First-principles data

gaseous CoEt(CO)4, name: tetracarbonyl(ethyl)cobalt
functional: ωB97M-V without VV10//ωB97X-D3(BJ)
remark: not checked against measurements
mean static electronic polarizability ⟨α⟩: 17.0 Å³

gaseous ScCp2(SiH3), name: bis(cyclopentadienyl)(silyl)scandium
functional: ωB97M-V without VV10//ωB97X-D3(BJ)
remark: not checked against measurements
mean static electronic polarizability ⟨α⟩: 25.1 Å³